With harmonic transition-state theory on optB88-vdW//rev-vdW-DF2, we obtain for the reaction SiH2I2* → SiH2I* + I* on Si-terminated tetragonal MoSi2(112) precovered with 8.1 Cl per nm² (1.24 nm² cell) (remark: the same calculation in rev-vdW-DF2 missed its lab check on clean surfaces' barriers; the surface itself rearranges; the layer rearranges into a higher form than its reference, and a lower one may exist; the layer rearranges into a lower form than its reference; the layer has a lower arrangement that the search missed; may include a further rebuilding of the surface; the barrier may be too low, as DFT didn't follow the whole path) a log10 of the reverse reaction rate per site in s⁻¹ at unit coverages and 300 °C of 3.9. With harmonic transition-state theory on optB88-vdW//rev-vdW-DF2, we obtain for the reaction Ni(iPr-amd)2* → Ni(iPr-amd)* + iPr-amd* on Al-terminated NiAl(100) (iPr-amd: N,N'-diisopropylacetamidinate) (remark: the same calculation in rev-vdW-DF2 missed its lab check on barriers; the path may rise further; only an estimate, as no saddle converged) a log10 of the reverse reaction rate per site in s⁻¹ at unit coverages and 300 °C of -40.0 and a log10 of the reactive sticking probability at 300 °C of 0.0. Calculations on the reaction Rh(MeCp)* + O* → Rh(cyclo[C(CH2)CHCHCHCH])* + OH* on Rh(100) with harmonic transition-state theory on rev-vdW-DF2 (remark: this method missed its lab check on barriers; an adsorbate's ring lies on the surface, and has nearly left its metal; the barrier may be far too high, as the path may not begin at the reactant's lowest pose) yield a log10 of the reverse reaction rate per site in s⁻¹ at unit coverages and 300 °C of -0.1. Calculations on the reaction Cu(dmap)2* + H* → Cu(dmap)* + Hdmap* on Al/Cu-terminated θ-CuAl2(101) (Hdmap: 1-dimethylamino-2-propanol, dmap: 1-dimethylamino-2-propoxide) with harmonic transition-state theory on optB88-vdW//rev-vdW-DF2 (remark: the same calculation in rev-vdW-DF2 missed its lab check on barriers; the barrier may be far too high, as the path may not begin at the reactant's lowest pose; only an estimate, as no saddle converged) yield a log10 of the reverse reaction rate per site in s⁻¹ at unit coverages and 300 °C of 5.1. Calculations on the reaction SiBr2Cl2* → SiBr2Cl* + Cl* on Si-terminated HfSi(210) (axes b < c < a) with harmonic transition-state theory on RPBE//rev-vdW-DF2 (remark: the saddle is mainly another motion than the bond's breaking) yield a log10 of the reverse reaction rate per site in s⁻¹ at unit coverages and 300 °C of -9.2 and a log10 of the reactive sticking probability at 300 °C of -9.2. Calculations on the reaction Ru(CH₃C(O)CHC(CH₂)O)(acac)2* → Ru(acac)2* + CH₃C(O)CHC(CH₂)O* on Ru(101̄1) (acac: acetylacetonate) with harmonic transition-state theory on rev-vdW-DF2 (remark: this method missed its lab check on barriers) yield a log10 of the reverse reaction rate per site in s⁻¹ at unit coverages and 300 °C of -2.6. Calculations on Ru–ring bond cleavage in Ru(cyclo[CH₂CHCHCHCHCH])(CO)₃* yielding Ru(CO)₃* and cyclo[CH₂CHCHCHCHCH]* on an Al/Ru-terminated RuAl(110) slab with harmonic transition-state theory on rev-vdW-DF2 (remark: this method missed its lab check on barriers; an earlier saddle may be higher) yield a log10 of the reverse reaction rate per site in s⁻¹ at unit coverages and 300 °C of 5.5. With harmonic transition-state theory on RPBE//rev-vdW-DF2, we obtain for the reaction SiH4* + Cl* → SiH3* + HCl* on Si-terminated TaSi2(10-12) precovered with 9.2 Cl per nm² (1.53 nm² cell) (remark: the surface itself rearranges; the layer rearranges into a higher form than its reference, and a lower one may exist; the layer has a lower arrangement that the search missed; the barrier may be too high, as the path starts above the reactants' lowest state; may include a further rebuilding of the surface; the layer is metastable; only an estimate, as no saddle converged) a log10 of the reverse reaction rate per site in s⁻¹ at unit coverages and 300 °C of -14.6. With harmonic transition-state theory on rev-vdW-DF2, we obtain for bond cleavage in SiI₃N(CH₃)₂* yielding N(CH₃)₂* and SiI₃* on the Sc/Si-terminated (010) facet of ScSi (axes chosen so that c < a < b) (remark: this method missed its lab check on barriers; it probably has a faster way to split; only an estimate, as no saddle converged; a reactant or product has no intact minimum) a log10 of the reverse reaction rate per site in s⁻¹ at unit coverages and 300 °C of -9.6. Calculations on the reaction Ir(MeCp)(cod)* → Ir(cyclo[CCH2CH2CHCHCH2CH2CH])(MeCp)* + H* on Ir(111) precovered with 5.0 O per nm² (1.61 nm² cell, cod: 1,5-cyclooctadiene) with harmonic transition-state theory on RPBE//rev-vdW-DF2 (remark: an adsorbate's ring lies on the surface, and has nearly left its metal) yield a log10 of the reverse reaction rate per site in s⁻¹ at unit coverages and 300 °C of 5.2. With harmonic transition-state theory on r²SCAN+rVV10//rev-vdW-DF2, we obtain for the reaction MoH2Cp2* + H* → MoH2(Cp)* + CpH* on Mo(110) (remark: the same calculation in rev-vdW-DF2 missed its lab check on barriers; the saddle is only one stage's, and another may be higher; the barrier may be far too high, as the path may not begin at the reactant's lowest pose; DFT didn't follow the whole path) a log10 of the reverse reaction rate per site in s⁻¹ at unit coverages and 300 °C of 6.0. With harmonic transition-state theory on rev-vdW-DF2, we obtain for the splitting of surface-bound SiClI₃ into surface-bound SiClI₂ and one iodine adatom on the nickel/silicon-terminated (010) face of NiSi (b the shortest axis, c the longest) (remark: this method missed its lab check on barriers; it probably has a faster way to split; no saddle, as the path falls straight to the products; a reactant or product has no intact minimum) a log10 of the reverse reaction rate per site in s⁻¹ at unit coverages and 300 °C of 3.8. With harmonic transition-state theory on optB88-vdW//rev-vdW-DF2, we obtain for the surface reaction SiCl₄(a) → SiCl₃(a) + Cl(a) on the Si termination of tetragonal WSi₂(112) in the presence of 4.8 preadsorbed Cl atoms per nm² (1.24 nm² cell) (remark: the same calculation in rev-vdW-DF2 missed its lab check on clean surfaces' barriers; the surface itself rearranges; the layer rearranges into a higher form than its reference, and a lower one may exist; the barrier may be too high, as the path starts above the reactants' lowest state) a log10 of the reverse reaction rate per site in s⁻¹ at unit coverages and 300 °C of -3.6. With harmonic transition-state theory on rev-vdW-DF2, we obtain for the reaction SiH2I2* → SiH2I* + I* on Si-terminated PtSi(011) (axes b < a < c) precovered with 15.8 Si per nm² (1.58 nm² cell) (remark: this method missed its lab check on clean surfaces' barriers; the surface itself rearranges; the layer rearranges into a lower form than its reference; the search may have missed a lower arrangement of the layer) a log10 of the reverse reaction rate per site in s⁻¹ at unit coverages and 300 °C of -1.7. Calculations on SiHI₂* → SiI₂* + H* on Si-terminated Mo₃Si(110) with 11.8 Si/nm² preadsorbed (1.35 nm² cell) with harmonic transition-state theory on optB88-vdW//rev-vdW-DF2 (remark: the same calculation in rev-vdW-DF2 missed its lab check on clean surfaces' barriers; the surface itself rearranges; an adsorbed state may be short-lived) yield a log10 of the reverse reaction rate per site in s⁻¹ at unit coverages and 300 °C of 4.1. With harmonic transition-state theory on optB88-vdW//rev-vdW-DF2, we obtain for the reaction cyclo[CH(SiI)CHCHCHCH]* → (Cp)* + SiI* on Si-terminated Mo₅Si₃(110) (remark: the same calculation in rev-vdW-DF2 missed its lab check on barriers; the barrier may be far too high, as the path may not begin at the reactant's lowest pose) a log10 of the reverse reaction rate per site in s⁻¹ at unit coverages and 300 °C of 9.9.